Task: estimate the r2SCAN result for KB2BiO6 (R-3).
Answer: elastic constant C33 54.94 GPa, elastic constant C44 20.94 GPa, Poisson's ratio (Hill average) 0.267, longitudinal speed of sound in a polycrystal 4.665 km/s, transverse speed of sound in a polycrystal 2.628 km/s and elastic Debye temperature 365.8 K

Q: What does BEEF-vdW give for KZnP (P-6m2) (in the RbZnP lattice)?
A: The elastic constant C33 is 40.77 GPa, the elastic constant C44 is 8.94 GPa, the Poisson's ratio (Hill average) is 0.213, the longitudinal speed of sound in a polycrystal is 4.452 km/s, the transverse speed of sound in a polycrystal is 2.688 km/s and the elastic Debye temperature is 292.9 K.

Q: What does PBEsol give for GeSnO3 (R3m)?
A: The elastic constant C33 is 133.0 GPa, the elastic constant C44 is 45.00 GPa, the Poisson's ratio (Hill average) is 0.307, the longitudinal speed of sound in a polycrystal is 5.524 km/s, the transverse speed of sound in a polycrystal is 2.917 km/s and the elastic Debye temperature is 405.8 K.

Q: What does PBEsol give for Ta3Ru4Zn (R-3m) (in the V3Ru4Zn lattice)?
A: The elastic constant C33 is 707.4 GPa, the elastic constant C44 is 148.3 GPa, the Poisson's ratio (Hill average) is 0.338, the longitudinal speed of sound in a polycrystal is 6.458 km/s, the transverse speed of sound in a polycrystal is 3.192 km/s and the elastic Debye temperature is 453.0 K.

Task: estimate the PBEsol result for PtCo3Al4 (P4/mmm).
Answer: elastic constant C33 268.6 GPa, elastic constant C44 123.6 GPa, Poisson's ratio (Hill average) 0.268, longitudinal speed of sound in a polycrystal 6.420 km/s, transverse speed of sound in a polycrystal 3.616 km/s and elastic Debye temperature 522.9 K

Task: estimate the PBEsol result for LaPt3B (P4mm).
Answer: elastic constant C33 268.9 GPa, elastic constant C44 60.01 GPa, Poisson's ratio (Hill average) 0.338, longitudinal speed of sound in a polycrystal 4.302 km/s, transverse speed of sound in a polycrystal 2.127 km/s and elastic Debye temperature 280.0 K

Q: What does HSE06 give for K2InH5 (P4/mmm)?
A: The elastic constant C33 is 58.70 GPa, the elastic constant C44 is 7.76 GPa, the Poisson's ratio (Hill average) is 0.266, the longitudinal speed of sound in a polycrystal is 3.626 km/s, the transverse speed of sound in a polycrystal is 2.046 km/s and the elastic Debye temperature is 258.2 K.

Q: What does rVV10 give for TaPtSe2Te2 (P-3m1)?
A: The elastic constant C33 is 37.36 GPa, the elastic constant C44 is 16.75 GPa and the Poisson's ratio (Hill average) is 0.261.

Q: What does HSE06 give for Ta4Cr2C3 (P3m1)?
A: The elastic constant C33 is 519.4 GPa, the elastic constant C44 is 108.8 GPa, the Poisson's ratio (Hill average) is 0.269, the longitudinal speed of sound in a polycrystal is 6.023 km/s, the transverse speed of sound in a polycrystal is 3.384 km/s and the elastic Debye temperature is 485.2 K.

Q: What does r2SCAN give for Cs2N3I (P4/mbm) (in the Cs2N3Br lattice)?
A: The elastic constant C33 is 32.31 GPa, the elastic constant C44 is 13.10 GPa, the Poisson's ratio (Hill average) is 0.305, the longitudinal speed of sound in a polycrystal is 2.973 km/s, the transverse speed of sound in a polycrystal is 1.575 km/s and the elastic Debye temperature is 172.9 K.

Q: What does vdW-DF3-opt2 give for LaRhP (P63/mmc)?
A: The elastic constant C33 is 152.8 GPa, the elastic constant C44 is 38.31 GPa, the Poisson's ratio (Hill average) is 0.348, the longitudinal speed of sound in a polycrystal is 4.869 km/s, the transverse speed of sound in a polycrystal is 2.348 km/s and the elastic Debye temperature is 287.4 K.

Q: What does HSE06 give for LaCu4Sn2 (I4/mcm)?
A: The elastic constant C33 is 214.6 GPa, the elastic constant C44 is 41.27 GPa, the Poisson's ratio (Hill average) is 0.308, the longitudinal speed of sound in a polycrystal is 4.231 km/s, the transverse speed of sound in a polycrystal is 2.227 km/s and the elastic Debye temperature is 280.4 K.